First-principles data

[r2SCAN meta-GGA] CaCr2Se4 (P2/m), neutral H interstitial, 28-atom cell: total magnetic moment per cell = 25 μ_B, maximum site-projected spin moment = 3.242 μ_B
[PET-OMat-S (machine-learned potential)] LaPdTl intermetallic (P31m, #157), point defect La_Pd^{×} (9-fold site), 27-atom supercell, elemental reference states: energy of formation = 2.94 eV
[MACE-MPA-0 (machine-learned potential)] Ti4FeZn intermetallic (P4/mmm, #123): softest optical mode frequency at q = 0 (negative if unstable) = 115.4 1/cm
[DFT (PBEsol)] Na2Li2HfO4 (sodium lithium hafnium oxide) (C2/m, #12): Debye temperature from elastic constants = 449.8 K
[AM05] MoNi3 (Pmmn), (001) surface, 13.2 Å film: theoretical E_gap = 0.00 eV
[HSE06 hybrid DFT] Hf4CuGaC2 (hafnium copper gallium carbide) (P-6m2, #187), point defect Li_Cu, 1 in every 4 substituted (remark: doubtful: it includes the strain energy of another functional's geometry): energy of substitution = 0.61 eV
[r2SCAN meta-GGA] Co5Ga4Al (P4/mmm), (110) surface, 6.0 Å film: density of electronic states g(E) within roughly 0.2 eV on either side of the Fermi level = 0.752 states/eV per atom
[DFT (PBEsol)] Ta3NbCr8 intermetallic (P-4m2, #115): density of electronic states g(E) within roughly 0.4 eV on either side of the Fermi level = 1.073 states/eV per atom, mixing energy relative to TaCr2 and NbCr2 in the Fd-3m structure = -0.316 meV per atom
[vdW-DF2] Mo2CoNiSi2 (R3m): density of electronic states g(E) within roughly 0.4 eV on either side of the Fermi level = 1.076 states/eV per atom
[r2SCAN+SOC] Ti2TaNbC4 (titanium tantalum niobium carbide) (Pmmm, #47), point defect Nb_Ta^{×}, 32 atoms per supercell: density of electronic states g(E) within roughly 0.4 eV on either side of the Fermi level = 0.268 states/eV per atom
[HSEsol] (010) Ge3SSeTe surface (Cm, #8), film thickness 4.0 Å: theoretical lowest direct band-gap energy E_dir = 1.594 eV
[SG4] CaMg3Cu3 (P63/m) (remark: doubtful: it includes the strain energy of another functional's geometry): formation energy from the elements = -0.01 eV per atom
[DFT (PBEsol)] Y2Sb, (001) film, about 8 Å thick, with Er for the outermost Y: density of electronic states g(E) within roughly 0.2 eV on either side of the Fermi level = 3.281 states/eV per atom, spin polarization ratio near the Fermi energy = -88.22 %, maximum site-projected spin moment = 2.355 μ_B
[mBEEF] TiIrSi (titanium iridium silicide) (Pnma, #62), point defect V_Si^{×}, 24-atom supercell, elemental reference states (remark: doubtful: it includes the strain energy of another functional's geometry): energy of formation = 3.34 eV
[PET-OMat-S (machine-learned potential)] Hf2Ni12P7 (hafnium nickel phosphide) (P-6, #174), point defect Ta_Hf (15-fold site), 1 in every 4 substituted: energy of substitution = 1.59 eV
[DFT (PBEsol)] HgZn2SSe2 (P3m1), Al substituting for Hg, 1 in 4: theoretical maximum gap around the Fermi energy = 0.457 eV, theoretical energy of the lowest unoccupied state relative to the highest occupied state = 0.000 eV